{"formula": "amorphous In-Ga-Zn oxide (In:Ga:Zn = 1:3:2)", "case": "O atom (of a hydroxyl; neighbours Ga at 1.97 Å (which has 4 O), Zn at 2.00 Å (4 O), Zn at 2.08 Å (4 O); H at 1.013 Å; 1.01 Å from the defect) at interstitial H (charge +1; as a hydroxyl; nearest metals Ga at 2.5 Å, Zn at 2.6 Å, Zn at 2.6 Å, Zn at 2.7 Å and Zn at 2.7 Å)", "xc": "r2SCAN with a full core hole", "remark": "such values missed their lab check; a learned potential made the glass", "O K-edge NEXAFS onset shift referenced to the same atom without the defect [eV]": 2.09, "E_centroid(with defect) − E_centroid(without defect) for the same atom's O K-edge absorption [eV]": 1.09}
{"formula": "single Nb adatom on a MoS2 monolayer", "xc": "r2SCAN+rVV10", "remark": "this method missed its lab check on metal adatoms", "adatom binding energy relative to the free atom (negative = bound) [eV]": -2.633}
{"formula": "isolated system of one neutral chlorine atom and one neutral rhenium atom", "case": "lowest-energy state found, zero impact parameter, as a function of c.m. collision energy", "xc": "scalar-relativistic MP2", "remark": "not checked against measurements; lacks spin-orbit coupling, which matters here", "minimum internuclear distance at a collision energy of 1 eV [angstrom]": 1.720, "minimum internuclear distance at a collision energy of 3 eV [angstrom]": 1.657, "minimum internuclear distance at a collision energy of 10 eV [angstrom]": 1.516, "minimum internuclear distance at a collision energy of 30 eV [angstrom]": 1.309, "minimum internuclear distance at a collision energy of 100 eV [angstrom]": 1.057}
{"formula": "amorphous In-Ga oxide (In:Ga = 1:5)", "case": "O atom (neighbours Ga at 1.88 Å (which has 3 O), Ga at 1.89 Å (4 O), In at 2.19 Å (5 O); 2.31 Å from the defect) at an O vacancy holding one H (charge 0; as H on metal; the missing O was bonded to 1 In and 3 Ga; nearest metals Ga at 1.9 Å, Ga at 2.1 Å, In at 2.3 Å, Ga at 2.3 Å and In at 3.5 Å)", "xc": "r²SCAN", "remark": "not checked against measurements; a learned potential made the glass; it may ionize in a larger cell; this form is never the stable one in HSE06", "¹⁷O Fermi contact term [MHz]": -72.3, "¹⁷O hyperfine principal value (smallest in magnitude) [MHz]": -63.9, "¹⁷O hyperfine tensor eigenvalue of second-largest magnitude [MHz]": -64.3, "largest-magnitude principal value of the ¹⁷O hyperfine tensor [MHz]": -88.8}
{"formula": "gaseous HfCl4(C2H4)", "case": "name: tetrachloro(ethylene)hafnium", "xc": "ωB97M-V//ωB97X-D3(BJ)", "remark": "not checked against measurements; DFT may falsely share the charge between the ion's pieces", "adiabatic IP (cation fragments into a weakly bound complex) [eV]": 9.78}
{"formula": "CO adsorbed on Ir(211)", "xc": "optB88-vdW//rev-vdW-DF2", "remark": "the same calculation in rev-vdW-DF2 missed its lab check on binding energies", "harmonic free energy of adsorption at 10 Pa and 200 °C [eV]": -1.25, "harmonic free energy of adsorption at 10 Pa and 300 °C [eV]": -1.02, "harmonic free energy of adsorption at 10 Pa and 400 °C [eV]": -0.80}
{"formula": "CHC* on Mo(111)", "case": "cell cross-section 1.2 nm^2", "xc": "optB88-vdW//rev-vdW-DF2", "average formation energy per adsorbate with respect to CH4 and H2 gases, 0.8 adsorbates/nm² [eV]": 1.42, "average formation energy per adsorbate with respect to CH4 and H2 gases, 2.5 adsorbates/nm² [eV]": 1.25, "average formation energy per adsorbate with respect to CH4 and H2 gases, 5.0 adsorbates/nm² [eV]": 1.33, "average formation energy per adsorbate with respect to CH4 and H2 gases, 5.8 adsorbates/nm² [eV]": 1.33, "average formation energy per adsorbate with respect to CH4 and H2 gases, 6.7 adsorbates/nm² [eV]": 1.61, "average formation energy per adsorbate with respect to CH4 and H2 gases, 7.5 adsorbates/nm² [eV]": 1.83}
{"formula": "W on Hf's site in a stack of orthorhombic Hf0.5Zr0.5O2 between W(001) electrodes", "case": "1.7 Å from the electrode's outer plane at interface 1, at a site bonded to 6 O, 7.5×10¹³ per cm²", "xc": "HSE06", "remark": "one site in one model; the defect moves or rebonds away from this site; includes another atom's leaving its site; another form of the defect shifts it differently; only its sign was checked against measurements", "change in n-type Schottky barrier height, ΔSBH_n (positive with rising EWF) [eV]": 0.32}
{"formula": "surface reaction cyclo[CH(CH2CH3)CH2CH2CH2CH2](ads) → cyclo[C(CH2CH3)CH2CH2CH2CH2](ads) + H(ads) on Rh(211)", "xc": "rev-vdW-DF2", "remark": "this method missed its lab check", "reaction barrier measured from the adsorbed reactant [eV]": 0.48, "transition-state energy referenced to the vapour-phase reactant [eV]": -0.49}
{"formula": "N_i at the Σ3 (111)[1-10] STGB in CsCl-type RuAl", "case": "6.49 solute atoms/nm²", "xc": "r2SCAN + Landauer transport", "remark": "this method missed its lab check on pure metals' clean boundaries; the solute hardly binds there; the solute's site lies off the boundary plane; the functionals differ widely on the added resistance; may not be converged", "increase in resistance-area product over the clean boundary [fΩ m²]": 0.27, "RA [fΩ m²]": 1.78, "electron reflection coefficient R (mean) [%]": 71.1, "Landauer conductance per unit cross-sectional area [×10¹⁵ S/m²]": 0.4005}
{"formula": "solid C15H30N3S6Sb (SMILES CCN(CC)C(=S)[S][Sb]([S]C(=S)N(CC)CC)[S]C(=S)N(CC)CC)", "case": "molecular solid with P21/c symmetry, 4-formula-unit primitive cell, idealized ordered version of a disordered crystal", "xc": "r2SCAN-D4//rev-vdW-DF2", "remark": "the same calculation in rev-vdW-DF2 missed its lab check on differences between like compounds", "vibrationless sublimation energy Δ_subE at 0 K [kJ mol⁻¹]": 177.4, "estimated sublimation enthalpy ΔH_sub at 298 K (static ΔE_sub − 2RT) [kJ mol⁻¹]": 172.5, "D4 dispersion contribution to the static sublimation energy [kJ mol⁻¹]": 110.8}
{"formula": "Sn(NMe2)4 adsorbed on amorphous SiO2 with 4.1 OH per nm²", "case": "not dissociated, surface concentration 0.69E14 cm-2", "xc": "ωB97M-V//r2SCAN+rVV10", "remark": "the same calculation in r2SCAN+rVV10 missed its lab check; one small patch, and a learned potential made the glass; the surface is metastable, as it has a lower form; at best metastable, as a reacted form is lower in r2SCAN+rVV10", "adsorption energy E_ads (negative = exothermic) [eV]": -1.48}
{"formula": "amorphous In-Ga-Zn oxide (In:Ga:Zn = 4:1:1)", "case": "O atom (neighbours Ga at 1.94 Å (which has 4 O), Ga at 1.98 Å (3 O), In at 2.23 Å (6 O), In at 2.41 Å (5 O); 1.71 Å from the defect) at an O vacancy (charge 0; the missing O was bonded to 1 In and 2 Ga; nearest metals Ga at 1.4 Å, In at 1.9 Å, Ga at 2.0 Å, In at 3.5 Å and In at 3.6 Å), 1 eV broadening, energy scale calibrated to ZnO's measured peak", "xc": "LAK with a full core hole on r2SCAN geometries", "remark": "not checked against measurements; a learned potential made the glass", "O K-edge absorption cross section at the 1st of 2 peaks [Mb]": 1.12, "X-ray absorption cross-section σ at the 2nd of 2 O K-edge peaks [Mb]": 0.91}
{"formula": "non-polar orthorhombic (Pbcn) HfO2 with In on 12.5% of the cation sites and Ta on 12.5% of the cation sites", "case": "stress-free, one quasi-random Hf24In4Ta4O64 cell", "xc": "r2SCAN+rVV10", "remark": "not checked against measurements", "total energy relative to the ferroelectric orthorhombic phase (Pca21) [meV per formula unit]": 23.2}
{"formula": "reaction TaH* → Ta* + H* on N-terminated ε-TaN(10-11)", "xc": "r2SCAN+rVV10//rev-vdW-DF2", "remark": "the same calculation in rev-vdW-DF2 missed its lab check", "reaction barrier measured from the adsorbed reactant [eV]": 0.73}
{"formula": "Nb3AsTe3", "sg": "P63/m", "case": "cell and coordinates from the r²SCAN meta-GGA", "xc": "PBEsol", "specific Sharvin conductance, (0001) plane [×10¹⁵ S/m²]": 0.216, "specific Sharvin conductance, (10-10) plane [×10¹⁵ S/m²]": 0.123, "specific Sharvin conductance, (11-20) plane [×10¹⁵ S/m²]": 0.123, "specific Sharvin conductance, (10-11) plane [×10¹⁵ S/m²]": 0.205}